Calculated properties

gaseous SbCl2(OtBu), name: (tert-butoxo)dichloroantimony; CCSD(T)//ωB97X-D3(BJ) (remark: not checked against measurements); vertical ionization potential 10.28 eV; EA (adiabatic) 1.47 eV; vertical detachment energy (VDE) of the anion 3.13 eV
gaseous CoCp(NMe3), name: (cyclopentadienyl)(trimethylamine)cobalt; B2GP-PLYP-D3(BJ)//ωB97X-D3(BJ) (remark: not checked against measurements); vertical ionization potential 5.94 eV; adiabatic ionization potential 5.91 eV
gaseous Mo(acac), name: (acetylacetonato)molybdenum; CCSD(T)//ωB97X-D3(BJ) (remark: not checked against measurements; a ground state's spin is unsure); vertical ionization potential 5.83 eV; adiabatic ionization potential 5.42 eV; vertical first electron affinity 0.49 eV; EA (adiabatic) 0.88 eV; vertical detachment energy (VDE) of the anion 1.06 eV
gaseous VCl3(NEt2), name: trichloro(diethylamido)vanadium; B2GP-PLYP-D3(BJ)//ωB97X-D3(BJ) (remark: not checked against measurements; spin-contaminated); vertical ionization potential 7.96 eV; vertical first electron affinity 2.86 eV; EA (adiabatic) 3.41 eV
gaseous CrO2Br2, name: dibromodioxochromium; B2GP-PLYP-D3(BJ)//ωB97X-D3(BJ) (remark: not checked against measurements; the double hybrid and the other functionals disagree; spin-contaminated; this method's vertical and adiabatic electronic energies are in an impossible order, so at least one is poor); vertical ionization potential 11.65 eV; ionization energy (adiabatic, cation rearranged) 13.35 eV; vertical first electron affinity 1.54 eV; EA (adiabatic) 1.23 eV
gaseous P(OH)(OiPr)2, name: hydroxydiisopropoxyphosphine; r2SCAN-D4//ωB97X-D3(BJ) (remark: not checked against measurements); vertical ionization potential 8.67 eV; adiabatic ionization potential 7.58 eV; EA (adiabatic, anion made up of loosely associated fragments) 0.27 eV; anion VDE (anion is a weakly bound complex of fragments) 1.51 eV
gaseous Cu(nacnac)(NCMe), name: (acetonitrile)(N,N'-dimethyl-2,4-pentanediiminato)copper; B2GP-PLYP-D3(BJ)//ωB97X-D3(BJ) (remark: not checked against measurements; spin-contaminated); vertical ionization potential 6.73 eV; ionization energy (adiabatic, cation rearranged) 6.24 eV
gaseous Fe(CO)3(PH3), name: tricarbonyl(phosphine)iron; CCSD(T)//ωB97X-D3(BJ) (remark: not checked against measurements; a ground state's spin is unsure; spin-contaminated); vertical ionization potential 7.45 eV; adiabatic ionization potential 6.86 eV; vertical first electron affinity 1.03 eV; EA (adiabatic) 1.83 eV
gaseous Sc(NH2)(OiPr)2, name: amidodiisopropoxoscandium; B2GP-PLYP-D3(BJ)//ωB97X-D3(BJ) (remark: not checked against measurements); vertical ionization potential 8.76 eV; adiabatic ionization potential 8.09 eV; EA (adiabatic) 0.21 eV; vertical detachment energy (VDE) of the anion 0.42 eV
gaseous BCl2(hmds), name: (bis(trimethylsilyl)amino)dichloroborane; ωB97M-V//ωB97X-D3(BJ); vertical ionization potential 9.37 eV
gaseous Cr(C6H6), name: (benzene)chromium; CCSD(T)//ωB97X-D3(BJ) (remark: not checked against measurements); vertical ionization potential 5.41 eV; adiabatic ionization potential 5.18 eV; vertical first electron affinity 0.06 eV; EA (adiabatic, anion made up of loosely associated fragments) 0.47 eV; anion VDE (anion is a weakly bound complex of fragments) 0.75 eV
gaseous BCl2(iPr-amd), name: dichloro(N,N'-diisopropylacetamidinato)borane; B2GP-PLYP-D3(BJ)//ωB97X-D3(BJ) (remark: not checked against measurements); vertical ionization potential 8.40 eV; adiabatic ionization potential 8.10 eV; EA (adiabatic) 0.03 eV; vertical detachment energy (VDE) of the anion 1.46 eV
gaseous Y(NH2)(OEt)2, name: amidodiethoxoyttrium; ωB97M-V//ωB97X-D3(BJ) (remark: not checked against measurements); vertical ionization potential 8.73 eV; adiabatic ionization potential 7.98 eV; vertical first electron affinity 0.04 eV; EA (adiabatic) 0.28 eV; vertical detachment energy (VDE) of the anion 0.47 eV
gaseous CrO2(NMe2)2, name: bis(dimethylamido)dioxochromium; PBE0-D3(BJ)//ωB97X-D3(BJ) (remark: not checked against measurements; the double hybrid and the other functionals disagree); vertical ionization potential 7.74 eV; adiabatic ionization potential 7.41 eV; vertical first electron affinity 1.08 eV; EA (adiabatic) 1.99 eV; vertical detachment energy (VDE) of the anion 2.61 eV
gaseous PtCl4, name: platinum tetrachloride; r2SCAN-D4//ωB97X-D3(BJ) (remark: not checked against measurements; this method's vertical and adiabatic electronic energies are in an impossible order, so at least one is poor); vertical ionization potential 10.18 eV
gaseous S(OiPr)2, name: diisopropoxosulfur; r2SCAN-D4//ωB97X-D3(BJ) (remark: not checked against measurements); vertical ionization potential 8.05 eV; adiabatic ionization potential 7.39 eV; EA (adiabatic) 0.43 eV; vertical detachment energy (VDE) of the anion 2.38 eV
gaseous FeI(CO)3, name: tricarbonyliodoiron; CCSD(T)//ωB97X-D3(BJ) (remark: not checked against measurements; a ground state's spin is unsure); vertical ionization potential 8.43 eV
gaseous Y(SMe)3, name: tris(methanethiolato)yttrium; CCSD(T)//ωB97X-D3(BJ) (remark: not checked against measurements); vertical ionization potential 8.85 eV; adiabatic ionization potential 8.10 eV; vertical first electron affinity 0.87 eV; EA (adiabatic) 1.07 eV; vertical detachment energy (VDE) of the anion 1.22 eV
gaseous WCl5(NiPr2), name: pentachloro(diisopropylamido)tungsten; ωB97M-V//ωB97X-D3(BJ) (remark: not checked against measurements); vertical ionization potential 9.43 eV
gaseous AsCl2(NHtBu), name: (tert-butylamino)dichloroarsine; CCSD(T)//ωB97X-D3(BJ) (remark: not checked against measurements); vertical ionization potential 9.39 eV; EA (adiabatic) 1.32 eV; vertical detachment energy (VDE) of the anion 2.96 eV
gaseous Mn(OH)(acac), name: (acetylacetonato)(hydroxo)manganese; ωB97M-V//ωB97X-D3(BJ) (remark: not checked against measurements); vertical ionization potential 8.62 eV; adiabatic ionization potential 7.63 eV
gaseous Ti(OMe)4(SMe2), name: (dimethyl sulfide)tetramethoxotitanium; ωB97M-V//ωB97X-D3(BJ) (remark: not checked against measurements); vertical ionization potential 8.71 eV; adiabatic ionization potential 7.66 eV; EA (adiabatic) 0.62 eV; vertical detachment energy (VDE) of the anion 1.34 eV
gaseous NbF5(PH3), name: pentafluoro(phosphine)niobium; CCSD(T)//ωB97X-D3(BJ) (remark: not checked against measurements); vertical ionization potential 11.89 eV; vertical first electron affinity 0.79 eV; EA (adiabatic) 1.64 eV; vertical detachment energy (VDE) of the anion 2.31 eV
gaseous Ge(Me-amd)2, name: bis(N,N'-dimethylacetamidinato)germanium; PBE0-D3(BJ)//ωB97X-D3(BJ) (remark: not checked against measurements); vertical ionization potential 6.93 eV; adiabatic ionization potential 6.21 eV